Simulation summary

Calculations on Hf3GeO8 (space group I-42m) with hybrid DFT (HSE06) yield a theoretical Eg of 6.10 eV.
Calculations on the (100) surface of Tl4SiCS6 (space group P-1) with r2SCAN+rVV10 yield an ionisation energy of 5.05 eV.
With DFT (r2SCAN), we obtain for Ni3Sc (space group R-3m) a highest magnetic moment on any atom of 0.34 μ_B, a magnetisation μ0M of 0.15 T, an abs((N_↑ − N_↓)/(N_↑ + N_↓)) at EF of 45 % and an energy by which FM order is favored over the best competing order of 8 meV per magnetic atom.
With hybrid DFT (HSE06), we obtain for Mo3Nb4Cu4Se14 (space group R-3) a theoretical min. direct gap of 0.89 eV.
Calculations on Al2Mg3BaGe2O10Cl2 (space group C2) with DFT (r2SCAN) yield a volume per atom of 13.4 Å³ per atom.
Calculations on Ca3Sc2Si3O12 (space group Ia-3d) (ion: Ag, by: interstitial, directions: 1) with HSE06 (on a learned potential's structures, which DFT didn't relax again where its forces were small, with any size correction from that potential's own relaxations, and in HSE06's lattice) (remark: here with no correction for the supercell's size) yield a HSE06 migration barrier of interstitial Ag along the lowest-energy path of 0.36 eV.
Calculations on Co3MnSi4 (space group R3) with DFT (r2SCAN) yield an enthalpy of formation of -0.41 eV atom⁻¹.
Calculations on AuBaSb (space group P6_3/mmc) with r2SCAN+rVV10 yield a G-modulus of 31 GPa and an elastic modulus (E) of 79 GPa.
Calculations on the (20-1) surface plane of SnGaY2 (space group P2_1/m) with DFT (r2SCAN) yield a WF of 3.35 eV.
With DFT (PBEsol), we obtain for the (21-32) surface plane of Ir3Ni2La (space group P6/mmm) (no spin) a WF of 4.30 eV.
Calculations on CsGeBr3 (space group P2_12_12_1) with HSE06+D3 yield a total magnetic moment per atom of 0.00 μ_B/atom.
Calculations on RhZn2TlSe4 (space group P-3m1) with hybrid DFT (HSE06) yield a theoretical min. direct gap of 1.98 eV, a theoretical fundamental gap including spin–orbit effects of 1.12 eV, a ρ of 6.77 g/cm3 and a decomposition energy ΔEd (compound minus competing phases) of 34 meV atom⁻¹.
With DFT (r2SCAN), we obtain for iridarsenite (IrAs2) (space group P2_1/c) (elements: metals) a formation energy E_f of the most favorable swap defect between two different elements of 5.14 eV.
Calculations on Ga4Au3Ba (space group P4/mmm) with DFT (r2SCAN) yield a ρ of 9.73 g/cm3, a decomposition energy ΔEd (compound minus competing phases) of -4 meV atom⁻¹, an atomisation energy per atom of 3.44 eV atom⁻¹ and an electronic density of states at the Fermi level N(EF) of 0.36 per eV per atom.
With DFT (r2SCAN), we obtain for the (0001) surface plane of Th2CsTe3 (space group P-3m1) a WF of 1.52 eV.
With DFT (r2SCAN), we obtain for Ag2CeO3 (space group C2/m) a G-modulus of 11 GPa and an elastic modulus (E) of 31 GPa.